DFT results

1. Na2SiSe3 in Cmc2_1, +0.5% biaxial strain parallel to (001): PBEsol harmonic mean of the directional hole effective masses 0.986 m_e, strain-induced change in total energy 0.142 meV/atom, direction-averaged in-plane stress σip (positive for tension) 0.279 GPa
2. 2H-YCuO2 in P63/mmc, -1.5% biaxial strain in the (0001) plane: vdW-DF-cx (remark: doubtful) harmonic mean of the directional hole effective masses 6.197 m_e
3. CdCN2 in R-3m, -0.8% biaxial strain parallel to (0001): vdW-DF3-opt1 (remark: doubtful) harmonic mean of the directional hole effective masses 0.798 m_e
4. AsFI2 in Cm: LDA (remark: doubtful) harmonic mean of the directional hole effective masses 0.392 m_e
5. C6H13ClN2 in Cmc21, at 1 GPa: r²SCAN+D3(BJ) (remark: doubtful: two programs disagree under rVV10) harmonic mean of the directional hole effective masses 6.391 m_e
6. CuSbSeTe in R-3m: r²SCAN+D3(BJ) harmonic mean of the directional hole effective masses 0.436 m_e
7. CH6BF4N3 in R3m, P = 6 GPa: PBEsol+D3(BJ) harmonic mean of the directional hole effective masses 2.594 m_e
8. Bi3GaS3Te3 in Pm, in the Bi3SbS3Te3 lattice: rev-vdW-DF2 harmonic mean of the directional hole effective masses 0.507 m_e
9. Ba2SrPbS4 in P2/m: LDA (remark: doubtful) harmonic mean of the directional hole effective masses 0.579 m_e
10. Cd2Zn3Se3Te2 in Cm, on the lattice of Mg2Zn3Se3Te2: PBEsol harmonic mean of the directional hole effective masses 0.181 m_e
11. Cs2K3AuO2Te in P-4m2: r²SCAN+D3(BJ)-ATM (remark: doubtful) harmonic mean of the directional hole effective masses 1.787 m_e
12. SnZnO2 in P2_1/m: LDA harmonic mean of the directional hole effective masses 1.187 m_e
13. Pb2Ti4O9F2 in C2/m, +1% biaxial strain in the (010) plane: PBEsol harmonic mean of the directional hole effective masses 2.571 m_e, strain-induced change in total energy 0.787 meV/atom, direction-averaged in-plane stress σip (positive for tension) 1.698 GPa
14. TlC4O2F2 in P-1, -1.5% uniaxial strain along [010]: r²SCAN harmonic mean of the directional hole effective masses 2.760 m_e, strain-induced change in total energy 0.250 meV/atom, σ (uniaxial, tension positive) -0.270 GPa
15. CO in Pnma, P = 2 GPa: rev-vdW-DF2 (remark: doubtful) harmonic mean of the directional hole effective masses 3.562 m_e
16. C4Br2F6Te in C2/c, P = 4.5 GPa: r²SCAN+rVV10 harmonic mean of the directional hole effective masses 1.505 m_e